Calculated properties

Formula, System, Theory, Remark, Ga 2p core-level binding energy shift relative to the Ga average in the defect-free film [eV]
amorphous InGaZnO4 of low density (5.24 g/cm³), "Ga atom (neighbours O at 1.83, 1.85 and 1.94 Å; H at 1.59 Å; nearest metal Ga at 3.02 Å; 1.59 Å from the defect) at an O vacancy holding one H (charge +1; as H on metal; the missing O was bonded to 2 Ga and 1 Zn; nearest metals Ga at 1.8 Å, Zn at 2.0 Å, Ga at 2.7 Å, Zn at 3.1 Å and Zn at 3.6 Å)", r2SCAN ΔSCF, "not checked against measurements; a learned potential made the glass; without the cell's charged background, about 0.2 eV higher per unit of positive charge", 0.28
amorphous Ga2O3, "Ga atom (neighbours O at 1.82, 1.89, 1.90, 2.04 and 2.16 Å; nearest metal Ga at 3.03 Å; 2.69 Å from the defect) at interstitial H (charge +1; as a hydroxyl; nearest metals Ga at 2.4 Å, Ga at 2.5 Å, Ga at 2.7 Å, Ga at 3.1 Å and Ga at 3.3 Å)", HSE06 ΔSCF on r2SCAN geometries, "not checked against measurements; a learned potential made the glass; includes a lasting rearrangement of the glass; without the cell's charged background, about 0.2 eV higher per unit of positive charge", -0.16